Calculations on the (0001) facet of zirconium gallium carbide Zr2Ga3C4 (#194) with DFT-r2SCAN yield a surface energy of 0.74 J/m².
Calculations on CuGeAsTe(0 3 1) (#31) with DFT-r2SCAN yield a surface energy of 0.49 J/m².